MACE-MPA-0 (machine-learned potential) predicts that ordered Mg₀.₂₅Zn₀.₇₅O (space group P4̄3m) (-1.5% uniaxial strain along [001]) has an energy relative to the unstrained cell of 0.526 meV/atom and a uniaxial stress, positive in tension of -0.874 GPa.